## Zr<sub>2</sub>Fe<sub>3</sub>Co [No. 166]
r2SCAN+rVV10 results
total magnetic moment per atom: 1.16 μ_B/atom